Calculated properties

When CdZnSi2SbP3 (P1, #1) is calculated with HSE06, the atomic volume is 22.1 Å^3/atom. We ran r2SCAN on In4AuSb4As (Imm2, #44) and found that its atomic volume is 32.5 Å^3/atom. When PbSn4S5 (R-3m) is calculated with PBEsol, the second-order elastic constant C44 is 52.51 GPa, the Poisson's ratio (Voigt–Reuss–Hill average) is 0.268, the longitudinal acoustic velocity (polycrystalline average) is 4.260 km s⁻¹, the polycrystalline transverse sound velocity is 2.399 km s⁻¹ and the Debye temperature derived from elastic moduli is 275.3 K. We ran PET-OMAD-S (machine-learned potential) on Tl2SnSTe2 (P3m1, #156) and found that its G_Hill is 12.42 GPa, its Hill Young's modulus E_H is 33.99 GPa, its second-order elastic constant C11 is 57.75 GPa, its second-order elastic constant C12 is 37.62 GPa, its second-order elastic constant C13 is 34.30 GPa and its second-order elastic constant C33 is 59.98 GPa.